Cd3ZnS3Se in Cm, (010) surface plane, 4.1 Å slab by optB88-vdW → calculated Eg 2.4 eV
Be2HgZnSe4 in Cm by HSE → calculated Eg 1.4 eV